elementary step Co(CH₂CHCH)* + * → Co* + CH₂CHCH* on Co(0001); harmonic transition-state theory on RPBE//rev-vdW-DF2 (remark: the saddle has no imaginary mode on a rigid slab); log10 of the forward rate constant in s⁻¹ at 200 °C: 11.6; log10 of the forward rate constant in s⁻¹ at 300 °C: 11.8; log10 of the forward rate constant in s⁻¹ at 400 °C: 11.9; lg(k_rev/s⁻¹) at 300 °C, site-normalised, unit coverages: 10.9
H₂* + Cl* → HCl* + H* on an Al-terminated Al₃Ti(110) slab; harmonic transition-state theory on rev-vdW-DF2 (remark: this method missed its lab check on barriers; DFT didn't follow the whole path); log₁₀(k1/s⁻¹), forward step, per site with θ = 1 for each adsorbed reactant, T = 200 °C: -3.1; log₁₀(k1/s⁻¹), forward step, per site with θ = 1 for each adsorbed reactant, T = 300 °C: -0.9; log₁₀(k1/s⁻¹), forward step, per site with θ = 1 for each adsorbed reactant, T = 400 °C: 0.6; lg(k_rev/s⁻¹) at 300 °C, site-normalised, unit coverages: 10.6
the reaction HBr* → Br* + H* on Si/Ti-terminated C54-TiSi2(131) (axes a < b < c); harmonic transition-state theory on RPBE//rev-vdW-DF2 (remark: the saddle is mainly another motion than the bond's breaking; the reactant is unbound in this method, so this means little); log10 of the forward rate constant in s⁻¹ at 200 °C: 13.0; log10 of the forward rate constant in s⁻¹ at 300 °C: 13.1; log10 of the forward rate constant in s⁻¹ at 400 °C: 13.1
the reaction cyclo[C(CH2CH3)(O)CCCCH]* → CH3CH2C(C)(O)CHCC* on Ru(10-15); harmonic transition-state theory on r²SCAN+rVV10//rev-vdW-DF2 (remark: the same calculation in rev-vdW-DF2 missed its lab check on barriers; the barrier may be too low, as DFT didn't follow the whole path); log10 of the forward rate constant in s⁻¹ at 200 °C: 10.4; log10 of the forward rate constant in s⁻¹ at 300 °C: 10.9; log10 of the forward rate constant in s⁻¹ at 400 °C: 11.3; log10(k_−1/s⁻¹), reverse step, T = 300 °C: 1.2
CH₂C(C)CH₂* → CH₂C(C)CH* + H* on Mo(111); harmonic transition-state theory on optB88-vdW//rev-vdW-DF2 (remark: the same calculation in rev-vdW-DF2 missed its lab check on barriers); log10 of the forward rate constant in s⁻¹ at 200 °C: 8.6; log10 of the forward rate constant in s⁻¹ at 300 °C: 9.4; log10 of the forward rate constant in s⁻¹ at 400 °C: 10.0; lg(k_rev/s⁻¹) at 300 °C, site-normalised, unit coverages: 5.0
AlCl₃* → AlCl₂* + Cl* on Cu(111); harmonic transition-state theory on RPBE//rev-vdW-DF2; log10 of the forward rate constant in s⁻¹ at 200 °C: 10.5; log10 of the forward rate constant in s⁻¹ at 300 °C: 10.8; log10 of the forward rate constant in s⁻¹ at 400 °C: 11.1; lg(k_rev/s⁻¹) at 300 °C, site-normalised, unit coverages: 12.0; log10 of the reaction probability per incident gas molecule at 300 °C: -3.2
splitting of chemisorbed SiHCl into adsorbed SiCl and a hydrogen adatom on Si-terminated WSi₂(112) with the tetragonal structure; harmonic transition-state theory on r²SCAN+rVV10//rev-vdW-DF2 (remark: the same calculation in rev-vdW-DF2 missed its lab check on barriers; the barrier may be too low, as DFT didn't follow the whole path); log10 of the forward rate constant in s⁻¹ at 200 °C: 6.1; log10 of the forward rate constant in s⁻¹ at 300 °C: 7.2; log10 of the forward rate constant in s⁻¹ at 400 °C: 8.1; lg(k_rev/s⁻¹) at 300 °C, site-normalised, unit coverages: 5.5
reaction Al(C2H5)(EtCp)* → Al(C2H5)* + (EtCp)* on Al/Ni-terminated NiAl(110); harmonic transition-state theory on rev-vdW-DF2 (remark: this method missed its lab check on barriers); log10 of the forward rate constant in s⁻¹ at 200 °C: 8.8; log10 of the forward rate constant in s⁻¹ at 300 °C: 9.4; log10 of the forward rate constant in s⁻¹ at 400 °C: 9.9; lg(k_rev/s⁻¹) at 300 °C, site-normalised, unit coverages: 9.3
RhCl(PF₃)₂* + Si* → Rh(PF₃)₂* + SiCl* step on the (111) surface of Rh; harmonic transition-state theory on r²SCAN+rVV10//rev-vdW-DF2 (remark: the same calculation in rev-vdW-DF2 missed its lab check on barriers; the saddle is only one stage's, and another may be higher; DFT didn't follow the whole path; the slab's lower magnetic state isn't used); log₁₀(k1/s⁻¹), forward step, per site with θ = 1 for each adsorbed reactant, T = 200 °C: 8.9; log₁₀(k1/s⁻¹), forward step, per site with θ = 1 for each adsorbed reactant, T = 300 °C: 9.6; log₁₀(k1/s⁻¹), forward step, per site with θ = 1 for each adsorbed reactant, T = 400 °C: 10.0; lg(k_rev/s⁻¹) at 300 °C, site-normalised, unit coverages: 9.0
CH₂NH* → CH₂N* + H* step on the Si-terminated IrSi(011) slab (axes b < a < c); harmonic transition-state theory on r²SCAN+rVV10//rev-vdW-DF2 (remark: the same calculation in rev-vdW-DF2 missed its lab check on barriers); log10 of the forward rate constant in s⁻¹ at 200 °C: 3.8; log10 of the forward rate constant in s⁻¹ at 300 °C: 5.7; log10 of the forward rate constant in s⁻¹ at 400 °C: 7.0; lg(k_rev/s⁻¹) at 300 °C, site-normalised, unit coverages: 6.3; log10 of the reaction probability per incident gas molecule at 300 °C: 0.0
reaction CH3* → CH2* + H* on Si-terminated ZrSi2(021) (axes c < a < b); harmonic transition-state theory on RPBE//rev-vdW-DF2; log10 of the forward rate constant in s⁻¹ at 200 °C: 2.1; log10 of the forward rate constant in s⁻¹ at 300 °C: 4.0; log10 of the forward rate constant in s⁻¹ at 400 °C: 5.3; lg(k_rev/s⁻¹) at 300 °C, site-normalised, unit coverages: 6.6
elementary step CH₃Cl* → CH₃* + Cl* on Si-terminated MoSi₂(10-11) (hexagonal phase); harmonic transition-state theory on rev-vdW-DF2 (remark: this method missed its lab check on barriers); log10 of the forward rate constant in s⁻¹ at 200 °C: 1.6; log10 of the forward rate constant in s⁻¹ at 300 °C: 3.3; log10 of the forward rate constant in s⁻¹ at 400 °C: 4.5; lg(k_rev/s⁻¹) at 300 °C, site-normalised, unit coverages: -11.3; log10 of the reaction probability per incident gas molecule at 300 °C: -8.3